First-principles data

| Crystal | Space group | Method | Result |
|---|---|---|---|
| intermetallic BaCa2MgRh | P4/mmm, #123 | r2SCAN | 450 nm reflectance 47 %; 550 nm reflectance 49 %; 633 nm reflectance 50 %; 650 nm reflectance 49 % |
| mercury aluminum chloride (HgAl2Cl8) | C2/c, #15 | HSE06 | calculated smallest valence-to-conduction band separation at the same k-point 3.95 eV; calculated fundamental gap including spin–orbit effects 3.94 eV; calculated lowest direct bandgap including spin-orbit interaction 3.94 eV |
| tantalum niobium gallium carbide (Ta3NbGa2C2) | P3m1, #156 | r2SCAN | number of electrons in occupied 5d states per Ta atom 3.9; band center ε_5d − EF of occupied Ta states -3.68 eV; number of electrons in occupied 4d states per Nb atom 4.1; band center ε_4d − EF of occupied Nb states -3.39 eV; number of electrons in occupied 4s states per Ga atom 1.1; band center ε_4s − EF of occupied Ga states -6.83 eV |
| intermetallic LaSc4Cu5 | P4/mmm, #123 | r2SCAN | product of resistivity and electron mean free path along the least favourable axis 24.0 ×10⁻¹⁶ Ω m² |